wurtzite GaN in P63mc, interstitial Fe, charge +2, spin 2, about Cs symmetry, nucleus: Ga with 4 N at 1.89 to 2.06 Å and 1 Fe at 2.52 Å, 2.52 Å from the atom with the most spin, mean of 2 alike; DD-PBE0 on HSE06 geometries (remark: the isotropic part lacks core polarization); isotropic ⁶⁹Ga hyperfine coupling a -8.72 MHz; axial ⁶⁹Ga hyperfine coupling b (A∥ = a + 2b) 0.72 MHz